Calculated properties

Calculations on HfTi3S6 in R-3 with r²SCAN+rVV10 yield a magnetic moment per atom of 0.00 μB per atom.
Calculations on Cd2V2O7 in C2/m with r2SCAN yield a magnetic moment per atom of 0.00 μB per atom.
Calculations on hexagonal Sr2CaPtAsTe2 in P63/mmc, #194 with r2SCAN yield a magnetic moment per atom of 0.00 μB per atom.
With r2SCAN, we obtain for monoclinic tantalum gold nitride Ta6Au3N2 in C2/m, #12 a magnetic moment per atom of 0.00 μB per atom.
Calculations on tetragonal manganese tin carbide Mn6Sn2C3 in P42/m, #84 with r2SCAN yield a magnetic moment per atom of 1.38 μB per atom.
With r2SCAN, we obtain for rhombohedral Ti5GeC2N2 in R-3m, #166 a magnetic moment per atom of 0.00 μB per atom.
Calculations on tetragonal Sr16MnCr7W8O48 in I4/m, #87 with r²SCAN+U (remark: the magnetic order is undecided) yield a magnetic moment per atom of 0.06 μB per atom.
Calculations on Be5Al6Si5As16 in P-4 with HSE06 yield a magnetic moment per atom of 0.00 μB per atom.
With optB86b-vdW, we obtain for rhombohedral sodium niobium fluoride NaNbF6 in R-3, #148 a magnetic moment per atom of 0.00 μB per atom.
Calculations on triclinic Ba2Ca13Ti15Tc2O48 in P1, #1 with r2SCAN (remark: the magnetic order is undecided) yield a magnetic moment per atom of 0.03 μB per atom.
With r2SCAN, we obtain for trigonal GeSi7C8 in P3m1, #156 a magnetic moment per atom of 0.00 μB per atom.
With r²SCAN+U, we obtain for tetragonal barium mercury fluoride BaHg2F6 in I4/mmm, #139 a magnetic moment per atom of 0.00 μB per atom.
Calculations on rhombohedral LiSbO3 in R-3, #148 with r2SCAN yield a magnetic moment per atom of 0.00 μB per atom.
In experiments on PrFe4As12 (Im-3), the saturation moment per atom is 0.135 μB (filled skutterudite, single crystal, 2 K, in 5.5 T field). With r2SCAN, we obtain for skutterudite PrFe4As12 (remark: 4f moments left out; the magnetic order is undecided) a magnetic moment per atom of 0.06 μB per atom.
Calculations on orthorhombic Ti2RuAl intermetallic in Pmma, #51 with PBEsol yield a magnetic moment per atom of 0.00 μB per atom.
With r2SCAN, we obtain for monoclinic chromium tin fluoride CrSnF7 in P21/c, #14 a magnetic moment per atom of 0.00 μB per atom.